Q: What does DFT (r2SCAN) give for the (112) face of tetragonal Zr6RuOs2 (space group I4/mcm)?
A: The surface energy per unit area is 1.99 J m-2.

Task: estimate the DFT (r2SCAN) result for the (02-21) face of rhombohedral Cu3GeO4 (space group R3m).
Answer: surface energy per unit area 0.75 J m-2

Task: estimate the DFT (r2SCAN) result for the (111) face of tetragonal Sm3Si6N11 (space group P4bm).
Answer: surface energy per unit area 1.91 J m-2

Q: What does DFT (r2SCAN) give for the (111) face of triclinic CuBeSi3As5 (space group P1) (remark: may be polar)?
A: The surface energy per unit area is 0.89 J m-2.